- rutile GeO2 (P42/mnm), Ir on Ge's site, charge 0, spin 1/2, about D2h symmetry, nucleus: Ge with 6 O at 1.86 to 1.91 Å, 3.46 Å from the atom with the most spin, mean of 4 alike: r2SCAN on HSE06 geometries (remark: the isotropic part lacks core polarization) isotropic ⁷³Ge hyperfine constant 2.63 MHz, uniaxial part (A∥ − A_iso)/2 of the Ge-73 hyperfine tensor 0.04 MHz
- polar Pca2₁ HfO2 containing Be on 3.12% of cation sites together with compensating O-site vacancies on 1.56% of O sites, (111) film, -2% biaxial strain, Hf31BeO63 SQS cell, homogeneous polarization switching with polar and spacer layers interchanged: r2SCAN (remark: not checked against measurements) polarization switching barrier 49.6 meV per formula unit, ΔE between final and initial polarization states, E_final − E_initial, with dopants kept on their original sites -4.5 meV per formula unit, ½ΔP on switching, c-axis component 49.7 μC/cm2
- antipolar orthorhombic HfO2 (210) surface, space group Pbca, a the long axis, H2O chemical potential -1.0 eV versus a free molecule at 0 K, lowest-energy termination among those found: r2SCAN+rVV10 (remark: this method missed its lab check) surface energy 1.03 J m⁻²
- AlN, S_N-S_N, charge 0, atom: S with 4 Al at 2.20 to 2.42 Å, part of the defect: r2SCAN ground-state partial charge on sulfur from Bader analysis -1.67 e
- reaction NiCp(NO)(g) + 2 SiH4(g) → NiSi2(s) + 1/3 CpH(g) + 2/3 C2H2(g) + HCN(g) + CO(g) + 13/3 H2(g): CCSD(T) with measured sublimation enthalpies and rev-vdW-DF2's formation energy of the solid reaction enthalpy at 298 K -0.90 eV
- surface-hydroxylated α-Al2O3(0001) with bridge-bonded OH at an areal density of 15.3 nm⁻², band of the antisymmetric C-H stretch of CH3 bonded to Si (6 modes per cell) at the reacting site before the step O-SiMe3* + ZnEt2 → O-ZnEt* + SiMe3Et (earlier: SiMe3(NMe2) binds at O-H and loses NMe2 as HNMe2), slab model with a cell area of 1.4 nm²: rev-vdW-DF2 (remark: such values missed their lab check in r2SCAN+rVV10) harmonic band position averaged over modes with intensities as weights 2997 cm^-1
- excess W atom in non-crystalline Si3N4, EF at midgap: r2SCAN (remark: not checked against measurements; a learned potential made the glass; no lower charge was tried; the guest binds to a flaw of the glass in some cells) thermodynamically stable charge state 0.00 e
- gas-phase dissociative ionization e⁻ + FeCp(CO) → FeCp + CO⁺ + 2 e⁻: CCSD(T)//ωB97X-D3(BJ) (remark: not checked against measurements; some of this molecule's thresholds have a large triples correction; a ground state's spin is unsure) reaction threshold energy from thermochemistry at 0 K 15.76 eV
- near-interface C dangling bond (3 × Si back bonds) with NH2 added, SiO2 on polar 4H-SiC faces, d = 1.0 Å into 4H-SiC, interface 2: SiO2/C-face 4H-SiC(000-1): HSE06 (remark: one site in one model; its depth differs with its charge) total spin magnetization in charge state +1 1 μB, Hirshfeld spin moment of the N atom carrying the most spin, charge state +1 0.42 μB
- interstitial H in amorphous In-Ga-Zn oxide (In:Ga:Zn = 2:1:2), 161-atom sample no. 5, Fermi level at the conduction band minimum, against ½H2: HSE06 (remark: a learned potential made the glass; the activation energy is too high, to judge by measurements) sum of the lowest formation energy and the long-range migration barrier, charge +1 0.07 eV
- baddeleyite (ZrO2), Sr_Zr-H_i, most favourable atomic arrangement for each defect charge: DD-r2SCAN (remark: not checked against measurements) minimum principal component of the elastic dipole tensor, charge state -1, Fermi level at the valence band maximum (positive for expansion) 16.3 eV, elastic dipole tensor, middle principal component, q = -1, EF at VBM, positive if the defect expands the lattice 21.5 eV, largest principal value of the elastic dipole tensor in charge state -1 with the Fermi level at the VBM (positive for lattice expansion) 26.3 eV
- Ta2N (P-3m1, no. 164), suspended (0001)-oriented film, 1.96 nm in thickness,, 12 atomic layers thick, terminated on each side by Ta 1.26 Å above the next N plane before relaxation, current in the [1-100] direction at 300 K: PBEsol on rescaled r2SCAN geometries (remark: not checked against measurements) Sharvin conductance per unit width 16.1 G₀/nm, conductance per unit cross-section in the ballistic limit 0.639 ×10¹⁵ S/m², Sharvin conductance per unit area relative to the bulk value 0.917, conductivity ratio σ/σ_bulk assuming equal, constant relaxation times 0.652